Task: estimate the r2SCAN result for Hf0.5Zr0.5O2 + 6.25 at.% Si (cation basis), orthorhombic Pbca, antipolar (coherent with the (001) plane of the polar phase at 0% biaxial strain, in its own most stable orientation, one SQS supercell (Hf15Zr15Si2O64)) (remark: not checked against measurements; the monoclinic phase is strongly distorted).
Answer: energy difference with respect to the film in the monoclinic phase 72.1 meV per formula unit